Computed values

DFT (r2SCAN) predicts that the B20 CoSi (1 0 0) surface (#198) (NM calculation) has a surface energy γ of 2.1 J m-2.

DFT (r2SCAN) gives Ag3PdGaO4 (#2) a formation energy of -0.8 eV per atom.